At the AM05 level, a neutral Al-site vacancy (site 1 of 3) in PtAgCuAl3 (No. 25) (24-atom supercell) shows a density of states within about 0.4 eV of the Fermi level of 0.391 states/eV per atom.

According to r2SCAN+rVV10, MnPt7Si2 (I4/mmm) (remark: not the ground state) has a density of states within about 0.2 eV of the Fermi level of 0.407 states/eV per atom, a spin polarisation near the Fermi level of -6.02 % and a largest spin moment on one atom of 4.237 μB.

According to hybrid DFT (HSE06), the (100) surface of ZrCoBC (P4/nmm) (6.7 Å film) has a calculated band gap of 0.00 eV.

According to DFT-PBEsol, a vanadium substitutional on Ti in C11b Ti2Pd (V doping level: 10%) (remark: doubtful: the average over energy may be far from the value at the Fermi level itself, and can even change the other way) has a density of states within about 0.4 eV of the Fermi level of 0.872 states/eV per atom.

According to SevenNet-l3i5 (machine-learned potential), a neutral interstitial N atom in Fe9PtPdNi (No. 38) (24-atom host supercell, chemical potentials taken from the elemental phases) has a defect formation energy of -0.69 eV.

At the DFT (r2SCAN) level, the (100) surface of Ca4PbTe5 (I4/mmm) (9.0 Å film) shows a surface energy of 0.57 J/m2.

At the DFT (LDA) level, a sheet of CoSe2 (P-3m1) (3 layers) shows a work function of 5.55 eV.

According to DFT (r2SCAN), Zr3Cu4Si4 (No. 12) has a density of states within about 0.4 eV of the Fermi level of 0.398 states/eV per atom.

At the v2-sregTM level, a (010)-cut slab of TiPt2 (approximately 8 Å thick) shows a work function of 4.61 eV.

According to hybrid DFT (HSE06), Nb2FeB2 (No. 127) has a density of states within about 0.4 eV of the Fermi level of 0.240 states/eV per atom, a spin polarisation near the Fermi level of -9.76 % and a largest spin moment on one atom of 2.938 μB.

According to DFT-PBEsol, a Lu substitutional on La (12-fold site) in La3PdCu3 (No. 5) (on 1 of 15 sublattice sites) has a substitution energy of 0.12 eV.

According to DFT (r2SCAN), a (010)-oriented surface of PtNiCu6 (No. 12) (slab thickness = 3.6 Å) (remark: doubtful) has a density of states within about 0.2 eV of the Fermi level of 0.499 states/eV per atom.